DFT results

Cs<sub>2</sub>InCl<sub>5</sub> (P4/mmm, No. 123); vdW-DF2 (remark: doubtful); directionally averaged hole effective mass (harmonic mean): 1.710 mₑ
BaSrAu<sub>2</sub>S<sub>2</sub>F<sub>2</sub> (P4mm, No. 99); r2SCAN; directionally averaged hole effective mass (harmonic mean): 0.832 mₑ
YAlGeO<sub>5</sub> (Pbam, No. 55), +3% biaxial strain in the (010) plane; PBEsol (remark: doubtful); directionally averaged hole effective mass (harmonic mean): 1.483 mₑ
ordered Hg<sub>0.2</sub>Mg<sub>0.8</sub>Te (R3m, No. 160); PBEsol; directionally averaged hole effective mass (harmonic mean): 0.208 mₑ
C<sub>5</sub>OsSe<sub>5</sub> (C2/c, No. 15), on the lattice of C5FeSe5; r2SCAN; directionally averaged hole effective mass (harmonic mean): 1.066 mₑ
Ca<sub>2</sub>SF<sub>2</sub> (P-3m1, No. 164); HSE06 (remark: doubtful); directionally averaged hole effective mass (harmonic mean): 1.103 mₑ
Pb<sub>2</sub>LiCuS<sub>2</sub>F<sub>2</sub> (P-4m2, No. 115), -1.2% biaxial strain in the (001) plane; PBEsol; directionally averaged hole effective mass (harmonic mean): 1.054 mₑ; energy relative to the unstrained structure: 1.724 meV/atom; avg. in-plane stress (+ = tension): -1.242 GPa
delafossite ScCuO<sub>2</sub> (R-3m, No. 166), +1.5% biaxial strain in the (0001) plane; AM05 (remark: doubtful); directionally averaged hole effective mass (harmonic mean): 0.979 mₑ
Sr<sub>10</sub>N<sub>4</sub>SeS<sub>3</sub> (P1, No. 1), -3% biaxial strain in the (010) plane, other dimensions held; rev-vdW-DF2; directionally averaged hole effective mass (harmonic mean): 1.820 mₑ
C<sub>2</sub>Br<sub>3</sub>N (P2<sub>1</sub>/c, No. 14), at 1.5 GPa; r2SCAN+D3(BJ)+SOC; directionally averaged hole effective mass (harmonic mean): 2.331 mₑ
Ti<sub>3</sub>Pt<sub>3</sub>Ge<sub>2</sub>Si (Imm2, No. 44), +1.6% biaxial strain in the (001) plane, other dimensions held; r2SCAN; directionally averaged hole effective mass (harmonic mean): 0.665 mₑ; energy relative to the unstrained structure: 9.541 meV/atom; avg. in-plane stress (+ = tension): 5.538 GPa
C<sub>4</sub>H<sub>10</sub> (P2<sub>1</sub>/c, No. 14); HSE06+D3 (remark: doubtful); directionally averaged hole effective mass (harmonic mean): 3.330 mₑ
trifluorophosphine (P6<sub>3</sub>, No. 173), at 2 GPa; r2SCAN+D3(BJ); directionally averaged hole effective mass (harmonic mean): 7.782 mₑ
Sr3MnN3 (Cmcm); r2SCAN; directionally averaged hole effective mass (harmonic mean): 1.063 mₑ; maximum local spin moment: 1.861 μB
C7H5NO5 (P-1); r2SCAN+D3(BJ); directionally averaged hole effective mass (harmonic mean): 3.086 mₑ
C<sub>26</sub>H<sub>8</sub>Br<sub>2</sub>F<sub>14</sub>N<sub>2</sub>O<sub>4</sub> (P-1, No. 2), at 0.5 GPa; mBEEF (remark: doubtful); directionally averaged hole effective mass (harmonic mean): 5.147 mₑ